First-principles data

Ga3RuNb2 (space group P6_3/mmc)
functional: DFT-r2SCAN
interband ε2 at 3 eV: 20
interband ε2 at 5 eV: 12

Co2CuGa3 (space group P4/mmm)
functional: DFT-r2SCAN
interband ε2 at 0.5 eV: 41
interband ε2 at 0.75 eV: 38
interband ε2 at 1 eV: 26
interband ε2 at 1.25 eV: 26
interband ε2 at 1.5 eV: 21
interband ε2 at 2 eV: 17